Calculated properties

According to rVV10, Nb3S2 (I4/mmm) has a minimum optical phonon frequency ω_min at the Γ point (imaginary modes negative) of 75.59 1/cm. According to HISS, LaGa2 (P6/mmm) (-1% uniaxial strain along [1-100]) has a minimum optical phonon frequency ω_min at the Γ point (imaginary modes negative) of 73.48 1/cm. According to HSEsol, NiAl2Cu3 (Pmmm) has a minimum optical phonon frequency ω_min at the Γ point (imaginary modes negative) of 134.5 1/cm. At the MACE-MPA-0 (machine-learned potential) level, Pu2O2Se (P-3m1) shows a minimum optical phonon frequency ω_min at the Γ point (imaginary modes negative) of 71.21 1/cm. At the PET-OMat-S (machine-learned potential) level, CoPt2Cu (P4/mmm) shows a minimum optical phonon frequency ω_min at the Γ point (imaginary modes negative) of 78.77 1/cm. At the PBEsol level, UGa2 (P6/mmm) (remark: doubtful: the cell's symmetry or starting geometry may have kept it from a lower structure) shows a minimum optical phonon frequency ω_min at the Γ point (imaginary modes negative) of 111.4 1/cm. At the HSE06 level, Cr6GaP (Pm-3) shows a minimum optical phonon frequency ω_min at the Γ point (imaginary modes negative) of 183.6 1/cm. At the PET-OMat-S (machine-learned potential) level, W2TiVO8 (Cmmm) (remark: not the ground state; doubtful: it relaxed to a cell whose proportions differ from the given one's by over 8%) shows a minimum optical phonon frequency ω_min at the Γ point (imaginary modes negative) of 126.8 1/cm. At the PET-OMat-S (machine-learned potential) level, Na2LaScTe4 (P2/m) shows a minimum optical phonon frequency ω_min at the Γ point (imaginary modes negative) of 46.77 1/cm. According to HSE12+SOC, CsZn2I5 (C2) has a minimum optical phonon frequency ω_min at the Γ point (imaginary modes negative) of 15.78 1/cm. According to GFN1-xTB (tight binding), ordered Ge0.125Si0.875 (P-4m2) has a minimum optical phonon frequency ω_min at the Γ point (imaginary modes negative) of 88.95 1/cm. According to PBEsol, Co5Pt6 (Immm) has a minimum optical phonon frequency ω_min at the Γ point (imaginary modes negative) of 64.81 1/cm. At the PET-OMat-S (machine-learned potential) level, Nd2Ni4AlSi3 (P-4m2) shows a minimum optical phonon frequency ω_min at the Γ point (imaginary modes negative) of 93.33 1/cm. At the PET-OMat-S (machine-learned potential) level, Ti2Mo2C3 (R-3m) shows a minimum optical phonon frequency ω_min at the Γ point (imaginary modes negative) of 40.92 1/cm. According to SevenNet-l3i5 (machine-learned potential), Zr3NiGa2Al3 (P-62m) has a minimum optical phonon frequency ω_min at the Γ point (imaginary modes negative) of 106.7 1/cm. At the PBEsol level, anti-CdCl2-type Cs2O (R-3m) (+3% biaxial strain in the (0001) plane, other dimensions held) shows a minimum optical phonon frequency ω_min at the Γ point (imaginary modes negative) of 50.61 1/cm, a relative permittivity εr (electronic contribution, averaged over directions) of 4.501 and a static refractive index n(0) averaged over directions of 2.122.